At the transition-state theory on rev-vdW-DF2//r2SCAN+rVV10 level, the reaction [C2H5S]* + HfCp(NMe2)3 → NMe2* + [C2H5S]Hf(C5H5)(NMe2)2 (HfCp(NMe2)3 = (cyclopentadienyl)tris(dimethylamido)hafnium) at a full inhibitor layer of ethanethiol (bound by EtSH → C2H5S* + ½ H2; 6.1 per nm²), less one molecule per cell, on bare W(110) (1.48 nm² cell, gas at 10 Pa) (remark: not checked against measurements; from a constrained structure, not a true saddle; with estimated vibrations) shows a log10(k/s⁻¹) from the adsorbed state at 250 °C of -12.7.
At the transition-state theory on optB88-vdW//r2SCAN+rVV10 level, the reaction HfI4 → HfI3* + I* at a full inhibitor layer of acetic acid (bound by AcOH → C2H3O2* + ½ H2; 6.7 per nm²) on bare Cu(111) (1.48 nm² cell, gas at 10 Pa) (remark: not checked against measurements; a higher saddle may lie on the way; from a constrained structure, not a true saddle; the inhibitors move aside, over an unknown barrier; the top may be a constrained point on the way into the layer; with estimated vibrations) shows a log10(k/s⁻¹) from the adsorbed state at 250 °C of 4.6.
At the transition-state theory on rev-vdW-DF2//r2SCAN+rVV10 level, the reaction pyridine → C5H4N* + H* (by C-H scission) on model ruthenium native oxide, disordered RuO$_2$ on Ru(0001), OH density 3.8 per nm² (1.57 nm² supercell, gas pressure 10 Pa) (remark: this method missed its lab check on sticking probabilities; includes a rearrangement of the surface; its electronic state is in doubt; one patch of a glass that a learned potential made; with estimated vibrations) shows a log10(k/s⁻¹) from the adsorbed state at 250 °C of -0.4.
At the transition-state theory on rev-vdW-DF2//r2SCAN+rVV10 level, the reaction O-H* + Hf(MeCp)2Me(OMe) → O-Hf(MeCp)2Me* + MeOH (Hf(MeCp)2Me(OMe) = methoxo(methyl)bis(methylcyclopentadienyl)hafnium) at a full inhibitor layer of acetic acid (bound by AcOH + OH* → C2H3O2* + H2O; 3.4 per nm²) on a-SiO$_2$ (4.1 OH/nm²) (1.45 nm² supercell, gas pressure 10 Pa) (remark: not checked against measurements; a spectator ligand has slipped on or left its metal; from a constrained structure, not a true saddle; one patch of a glass that a learned potential made; the slab has a lower form; with estimated vibrations) shows a log10(k/s⁻¹) from the adsorbed state at 250 °C of -9.9.
At the transition-state theory on HSE06-D3(BJ)//r2SCAN+rVV10 level, the reaction [C5H7O2]* + Ru(EtCp)2 → EtCp* + [C5H7O2]Ru(EtCp)* (Ru(EtCp)2 = bis(ethylcyclopentadienyl)ruthenium) at a full inhibitor layer of acetylacetone (enol) (bound by Hacac + OH* → C5H7O2* + H2O; 3.3 per nm²) on a-HfO$_2$ (6.7 OH/nm²) (1.19 nm² supercell, gas pressure 10 Pa) (remark: not checked against measurements; crowded by its periodic images; from a constrained structure, not a true saddle; one patch of a glass that a learned potential made; with estimated vibrations) shows a log10(k/s⁻¹) from the adsorbed state at 250 °C of -33.7.
According to transition-state theory on rev-vdW-DF2//r2SCAN+rVV10, the reaction Mo(CO)6 → MoC6O6(NH2)* (in which the surface's Si-N bond parts, with what it took from the surface in brackets) at a full inhibitor layer of 2,2,6,6-tetramethyl-3,5-heptanedione (enol) (bound by Hthd + NH2* → C11H19O2* + NH3; 1.7 per nm²) on amorphous Si$_3$N$_4$ with 4.3 NH$_2$ and 4.3 NH per 100 Å² of surface (1.16 nm² supercell, gas pressure 10 Pa) (remark: not checked against measurements; from a constrained structure, not a true saddle; its edge-sharing tetrahedra may be unusually reactive; one patch of a glass that a learned potential made; the slab has a lower form; with estimated vibrations) has a log10(k/s⁻¹) from the adsorbed state at 250 °C of -33.0.
At the transition-state theory on optB88-vdW//r2SCAN+rVV10 level, the reaction [C6H13S]* + HfCp(NMe2)3 → NMe2* + [C6H13S]Hf(C5H5)(NMe2)2 (HfCp(NMe2)3 = (cyclopentadienyl)tris(dimethylamido)hafnium) at a full inhibitor layer of hexanethiol (bound by HexSH → C6H13S* + ½ H2; 5.7 per nm²), less one molecule per cell, on bare Ru(0001) (1.57 nm² cell, gas at 10 Pa) (remark: not checked against measurements; from a constrained structure, not a true saddle; with estimated vibrations) shows a log10(k/s⁻¹) from the adsorbed state at 250 °C of -50.9.
At the transition-state theory on optB88-vdW//r2SCAN+rVV10 level, the reaction Hf(NO3)4 → Hf(NO3)3* + NO3* on amorphous TiO2 with 4.1 OH per nm² (1.46 nm² cell, gas at 10 Pa) (remark: r2SCAN+rVV10 missed its lab check on sticking probabilities; a lower path may exist; one patch of a glass that a learned potential made) shows a log10(k/s⁻¹) from the adsorbed state at 250 °C of 6.3.
At the transition-state theory on optB88-vdW//r2SCAN+rVV10 level, the reaction O-H* + MoO2Cl2 → O-MoO2Cl* + HCl at a full inhibitor layer of dichlorodimethylsilane (bound by SiMe2Cl2 + H* → SiC2H6Cl* + HCl; 3.6 per nm²) on a-Al$_2$O$_3$ (7.2 OH/nm²) (1.11 nm² supercell, gas pressure 10 Pa) (remark: not checked against measurements; one patch of a glass that a learned potential made; the slab has a lower form; with estimated vibrations) shows a log10(k/s⁻¹) from the adsorbed state at 400 °C of -6.9.
At the transition-state theory on HSE06-D3(BJ)//r2SCAN+rVV10 level, the reaction O-H* + Ru(EtCp)(dmpd) → O-Ru(dmpd)* + EtCpH (Ru(EtCp)(dmpd) = (2,4-dimethylpentadienyl)(ethylcyclopentadienyl)ruthenium) on OH-covered Cu$_2$O(100) (5.6 bridging OH per nm²), a model for native Cu oxide (1.43 nm² supercell, gas pressure 10 Pa) (remark: r2SCAN+rVV10 missed its lab check on sticking probabilities; a higher saddle may lie on the way; crowded by its periodic images; with estimated vibrations) shows a log10(k/s⁻¹) from the adsorbed state at 250 °C of -7.5.